3C-SiC (F4̄3m, cubic), substitutional In on the C site, q = +1, 2S = 2, no scattering by free electrons or holes; HSE06 (partly with r²SCAN force constants) + T-matrix and Boltzmann transport (remark: the same calculation in r2SCAN missed its lab check on dopants that give free carriers; the defect's scattering is probably a little low; leaves out scattering by the defect's spin or reorientation; may not be converged in the phonon mesh; rough, as it's largely extrapolated to long waves; rough, as its electronic state depends on the k-points); k_L (300 K, defect conc. 1e21 cm⁻³) 41.5 W/(m·K)